A Zn atom (bonded to 5 O; to 4 O without the defect; 3.49 Å from the defect) at an O vacancy holding one H (charge -1; as H on metal; the missing O was bonded to 1 In and 2 Ga; nearest metals Ga at 1.7 Å, Ga at 1.8 Å, In at 2.5 Å, Ga at 3.4 Å and Zn at 3.4 Å) in a-InGaZnO4 obtained at a quenching rate of 270 K ps⁻¹ was studied in HSE06 on r2SCAN geometries (remark: such values missed their lab check; a learned potential made the glass; metals trap two of the electrons, and in HSE06 such forms are almost never as stable as charge +1; includes a lasting rearrangement of the glass), where its C_Q (e²qQ/h) of ⁶⁷Zn equals 20.5 MHz.